When a W interstitial defect in GaAs (charge +1, spin 1/2, about C3v symmetry, nucleus: As with 4 Ga at 2.46 to 2.50 Å and 1 W at 2.89 Å, 2.89 Å from the atom with the most spin, mean of 3 alike) is calculated with r²SCAN on HSE06 geometries, the quadrupole coupling eQVzz/h of ⁷⁵As is 66.5 MHz and the net spin on the atom (in its Voronoi cell) is -0.003 electrons.